First-principles data

A Zn_Cd center (site 2 of 3) in HgCd₅O₆ (C2/m, No. 12) (1 of 15 replaced) was studied in r2SCAN+SOC (remark: doubtful: it includes the strain energy of another functional's geometry), where its ΔE_sub equals -0.12 eV.